Simulation summary

Task: estimate the r2SCAN result for Cl substituting for Al at the coincidence interface of Al3Sc(111) with Si-terminated 3C-SiC(111) (substituting on the most compressed Al site, one solute atom per 1.16 nm², matched at 4:13 surface cells, rotated by 13.9°, SiC strained by 4.1% and 4.1%) (remark: not checked against measurements; an idealized interface, with no sites tried inside the SiC).
Answer: segregation energy from a substitutional site in bulk Al3Sc (negative if bound) -0.70 eV

Task: estimate the r2SCAN+rVV10 result for the ligand transfer F* + Zn(C2H5)2 → C2H5* + ZnF(C2H5), which hands C2H5 to a top Ga atom (originally bonded to 3 F and 2 O) on fluorinated β-phase Ga2O3(010) with 11.6 F per square nanometre (1.37 nm² cell) (remark: this method missed its lab check on barriers; no saddle was found; the barrier from the intact adsorbed state is unknown; the surface is metastable, as it has a lower form).
Answer: activation barrier (from the start of the path) 0.00 eV